| Formula | Symmetry | Method | Plasma energy [eV] | Root mean square Fermi speed [×10⁶ m/s] | States of both spins at Fermi level [per eV per atom] | Electron phonon coupling lambda | Transport electron phonon coupling | Phonon energy below which half of the transport coupling lies [meV] |
|---|---|---|---|---|---|---|---|---|
| WRh<sub>3</sub> | P6<sub>3</sub>/mmc | PBEsol + spin-orbit coupling | 4.4 | 0.36 | 0.78 | 0.37 | 0.36 | 22 |